{"compound": "K3BiTe3", "space_group": "P213", "method": "r²SCAN+rVV10", "formation energy [eV per atom]": -0.95}
{"compound": "SnO", "space_group": "P63mc", "method": "r²SCAN", "formation energy [eV per atom]": -0.97, "measured": "SnO (tetragonal, P4/nmm): formation enthalpy = -286 kJ/mol"}
{"compound": "CuSi2BS6", "space_group": "I-42d", "method": "r²SCAN", "formation energy [eV per atom]": -0.60}
{"compound": "Cu2SiSe3", "space_group": "Cc", "method": "r²SCAN", "formation energy [eV per atom]": -0.35}
{"compound": "(ClF2)(PF6)", "space_group": "C2/c", "method": "r²SCAN+rVV10", "formation energy [eV per atom]": -2.00, "measured": "(ClF2)(PF6) (phase not stated): formation enthalpy = -436.7 kcal/mol (298 K)"}
{"compound": "Cs2RbBiTe3", "space_group": "Pnma", "method": "r²SCAN+rVV10", "formation energy [eV per atom]": -0.94}
{"compound": "MgCd3Sb8", "space_group": "C222", "method": "r²SCAN+rVV10", "formation energy [eV per atom]": -0.09}
{"compound": "BiHfTi2O8", "space_group": "P-42m", "method": "r²SCAN", "formation energy [eV per atom]": -2.77}
{"compound": "Sc2HfSe6", "space_group": "P-31m", "method": "r²SCAN+rVV10", "formation energy [eV per atom]": -1.46}
{"compound": "Sc4O5", "space_group": "I4/m", "method": "GGA-PBEsol", "formation energy [eV per atom]": -3.34}
{"compound": "Pr2ZnGe4", "space_group": "Pnma", "method": "GGA-PBEsol", "formation energy [eV per atom]": -0.63}
{"compound": "BeIn2SnAs2P2", "space_group": "Fmm2", "method": "r²SCAN", "formation energy [eV per atom]": -0.30}
{"compound": "Cu3Ge2Sb", "space_group": "P63/mmc", "method": "r²SCAN", "formation energy [eV per atom]": 0.11}
{"compound": "InGaSe3", "space_group": "Cc", "method": "r²SCAN+rVV10", "formation energy [eV per atom]": -0.68}
{"compound": "TaOBr3", "space_group": "P42/m", "method": "r²SCAN", "formation energy [eV per atom]": -1.66}
{"compound": "PbZr4S7", "space_group": "R-3m", "method": "r²SCAN+rVV10", "formation energy [eV per atom]": -1.62}